crystal & symmetry & functional & V/N [Å^3/atom] \\
\hline
ScTi2AlC & P4/mmm & DFT-r2SCAN & 15.6 \\
C17H16Cl3N3O & P-1 & r2SCAN+rVV10 & 10.5 \\